DFT results

| crystal | system | method | combined contribution of all aluminum atoms to the net spin magnetisation [electrons] | combined contribution of all boron atoms to the net spin magnetisation [electrons] | combined contribution of all nitrogen atoms to the net spin magnetisation [electrons] |
|---|---|---|---|---|---|
| w-aluminium nitride | nitrogen vacancy neighboring boron at the aluminum position (V_N–B_Al), q = +2, S = 1/2, approximate Cs symmetry | DD-PBE0 on HSE06 geometries | 0.69 | 0.04 | 0.27 |